formula	theory	remark	reaction energy relative to isolated adsorbed species, without coadsorbate interactions [eV]
CH₂CH(O)CCH* → CHCCH(CH)O* + H* on Rh(100)	rev-vdW-DF2	not checked against measurements	-0.02
CFO* → CF* + O* on Ir(100)	r2SCAN+rVV10//rev-vdW-DF2	not checked against measurements	-0.07